Simulation summary

Formula; Space group; Functional; Result
ordered Ge₀.₂₅Si₀.₇₅; P3m1; DFT-LDA; atomic volume 20 Å3/atom
Ag₄Cd₃Sc; Im3̄m; DFT (PBE); density of states at the Fermi level 0.508 states/eV per atom